## CaPd<sub>2</sub>Sn (space group R-3m)
HSE results
compression modulus: 52 GPa